Calculated properties

With r2SCAN, we obtain for a freestanding 0.5 nm thick membrane with (100) surface orientation, made of cubic niobium metal (Nb) (space group Im-3m) (3 atomic layers, 300 K, current along [011]) (remark: not checked against measurements) a Sharvin conductance per width G_Sh/W at a Fermi-level offset of -0.2 eV of 8.53 G₀/nm, a Sharvin conductance per width G_Sh/W at a Fermi-level offset of -0.1 eV of 8.14 G₀/nm, a Sharvin conductance per width G_Sh/W at a Fermi-level offset of +0.1 eV of 6.02 G₀/nm and a Sharvin conductance per width G_Sh/W at a Fermi-level offset of +0.2 eV of 4.62 G₀/nm. With PBEsol + non-self-consistent spin-orbit coupling on rescaled r²SCAN geometries, we obtain for a freestanding 0.59 nm thick membrane with (001) surface orientation, made of tetragonal niobium monoarsenide (NbAs) (space group I4_1md) (4 atomic layers, unlike faces with the top one Nb-terminated, with 8.3 O atoms/nm² adsorbed in an ordered layer on the top face, 300 K, current along the less conductive in-plane <100> axis) (remark: not checked against measurements) a width-normalized ballistic conductance of 3.01 G₀/nm, a Sharvin conductance per unit cross section G_Sh/A of 0.399 ×10¹⁵ S/m², a per-area ballistic conductance ratio (G/A)/(G/A)_bulk of 8.59 and a conductivity normalised by its bulk value at the same constant τ of 7.44. Calculations on a freestanding 0.74 nm thick membrane with (111) surface orientation, made of cubic nickel monoaluminide (NiAl) (space group Pm-3m) (9 atomic layers, both faces Al-terminated, with 7.1 Cl atoms/nm² adsorbed in an ordered layer on the top face, 300 K, current along [10-1]) with RPBE on rescaled r²SCAN geometries (remark: not checked against measurements) yield a Sharvin conductance per width G_Sh/W at a Fermi-level offset of -0.2 eV of 7.12 G₀/nm, a Sharvin conductance per width G_Sh/W at a Fermi-level offset of -0.1 eV of 7.94 G₀/nm, a Sharvin conductance per width G_Sh/W at a Fermi-level offset of +0.1 eV of 10.1 G₀/nm and a Sharvin conductance per width G_Sh/W at a Fermi-level offset of +0.2 eV of 10.2 G₀/nm. With r2SCAN, we obtain for a freestanding 1.07 nm thick membrane with (0001) surface orientation, made of hexagonal ruthenium metal (Ru) (space group P6_3/mmc) (5 atomic layers, with 7.9 O atoms/nm² adsorbed in an ordered layer on the top face, 300 K, current along [1-100]) (remark: not checked against measurements) a Sharvin conductance per width G_Sh/W at a Fermi-level offset of -0.2 eV of 18.6 G₀/nm, a Sharvin conductance per width G_Sh/W at a Fermi-level offset of -0.1 eV of 18.3 G₀/nm, a Sharvin conductance per width G_Sh/W at a Fermi-level offset of +0.1 eV of 19.6 G₀/nm and a Sharvin conductance per width G_Sh/W at a Fermi-level offset of +0.2 eV of 20.3 G₀/nm. Calculations on a free-standing 0.41 nm thick (010) film of TiSi2 (space group Fddd) (with a the shortest axis and c the longest, 6 atomic layers, both faces Si-terminated and cut 0.72 Å above the next Ti layer, 300 K, current along [100]) with RPBE on rescaled r²SCAN geometries (remark: not checked against measurements; partly reconstructed from the ideal cut; very sensitive to the Fermi level) yield a width-normalized ballistic conductance of 1.23 G₀/nm, a Sharvin conductance per unit cross section G_Sh/A of 0.229 ×10¹⁵ S/m², a per-area ballistic conductance ratio (G/A)/(G/A)_bulk of 0.347 and a conductivity normalised by its bulk value at the same constant τ of 0.111. Calculations on a free-standing 1.12 nm thick (111) film of RhAl (space group Pm-3m) (13 atomic layers, both faces Al-terminated, 300 K, current along [1-21]) with r2SCAN (remark: not checked against measurements) yield a Sharvin conductance per width G_Sh/W at a Fermi-level offset of -0.2 eV of 8.69 G₀/nm, a Sharvin conductance per width G_Sh/W at a Fermi-level offset of -0.1 eV of 8.54 G₀/nm, a Sharvin conductance per width G_Sh/W at a Fermi-level offset of +0.1 eV of 7.82 G₀/nm and a Sharvin conductance per width G_Sh/W at a Fermi-level offset of +0.2 eV of 5.89 G₀/nm. With PBEsol + non-self-consistent spin-orbit coupling on rescaled r²SCAN geometries, we obtain for a freestanding 0.48 nm thick membrane with (0001) surface orientation, made of hexagonal molybdenum monophosphide (MoP) (space group P-6m2) (3 atomic layers, both faces P-terminated, 300 K, current along [11-20]) (remark: not checked against measurements; a lower magnetic state may have been missed) a width-normalized ballistic conductance of 6.91 G₀/nm, a Sharvin conductance per unit cross section G_Sh/A of 1.13 ×10¹⁵ S/m², a per-area ballistic conductance ratio (G/A)/(G/A)_bulk of 1.80 and a conductivity normalised by its bulk value at the same constant τ of 0.993. With PBEsol on rescaled r²SCAN geometries, we obtain for a free-standing 0.64 nm thick (110) film of IrAl (space group Pm-3m) (3 atomic layers, 300 K, current along [001]) (remark: not checked against measurements) a Sharvin conductance per width G_Sh/W at a Fermi-level offset of -0.2 eV of 8.73 G₀/nm, a Sharvin conductance per width G_Sh/W at a Fermi-level offset of -0.1 eV of 8.99 G₀/nm, a Sharvin conductance per width G_Sh/W at a Fermi-level offset of +0.1 eV of 8.44 G₀/nm and a Sharvin conductance per width G_Sh/W at a Fermi-level offset of +0.2 eV of 7.96 G₀/nm. With RPBE on rescaled r²SCAN geometries, we obtain for a freestanding 1.35 nm thick membrane with (110) surface orientation, made of cubic metallic rhodium (Rh) (space group Fm-3m) (10 atomic layers, 300 K, current along [001]) (remark: not checked against measurements; functionals differ widely on its moments) a width-normalized ballistic conductance of 23.9 G₀/nm, a Sharvin conductance per unit cross section G_Sh/A of 1.36 ×10¹⁵ S/m², a per-area ballistic conductance ratio (G/A)/(G/A)_bulk of 0.584 and a conductivity normalised by its bulk value at the same constant τ of 0.354. With RPBE on rescaled r²SCAN geometries, we obtain for a freestanding 0.45 nm thick membrane with (100) surface orientation, made of cubic ruthenium monoaluminide (RuAl) (space group Pm-3m) (3 atomic layers, both faces Al-terminated, 300 K, current along [010]) (remark: not checked against measurements) a width-normalized ballistic conductance of 3.63 G₀/nm, a Sharvin conductance per unit cross section G_Sh/A of 0.621 ×10¹⁵ S/m², a per-area ballistic conductance ratio (G/A)/(G/A)_bulk of 0.500, a conductivity normalised by its bulk value at the same constant τ of 0.359 and a ratio of majority-spin to total ballistic conductance of 71 %. With RPBE on rescaled r²SCAN geometries, we obtain for a freestanding 1.15 nm thick membrane with (111) surface orientation, made of cubic aluminium (Al) (space group Fm-3m) (5 atomic layers, with 7.3 Cl atoms/nm² adsorbed in an ordered layer on the top face, 300 K, current along [1-21]) (remark: not checked against measurements; the adsorbed atoms are so close that they probably repel and overlap) a width-normalized ballistic conductance of 14.2 G₀/nm, a Sharvin conductance per unit cross section G_Sh/A of 0.939 ×10¹⁵ S/m², a per-area ballistic conductance ratio (G/A)/(G/A)_bulk of 0.633, a conductivity normalised by its bulk value at the same constant τ of 0.399 and a ballistic conductance relative to the clean film along the same crystal direction of 0.682. With RPBE on rescaled r²SCAN geometries, we obtain for a freestanding 0.35 nm thick membrane with (10-10) surface orientation, made of hexagonal vanadium disilicide (VSi2) (space group P6_222) (5 atomic layers, both faces Si-terminated and cut 0.64 Å above the next Si layer, 300 K, current along [1-210]) (remark: not checked against measurements; functionals differ widely on its moments) a width-normalized ballistic conductance of 3.04 G₀/nm, a Sharvin conductance per unit cross section G_Sh/A of 0.668 ×10¹⁵ S/m², a per-area ballistic conductance ratio (G/A)/(G/A)_bulk of 1.60, a conductivity normalised by its bulk value at the same constant τ of 3.07 and a ratio of majority-spin to total ballistic conductance of 59 %.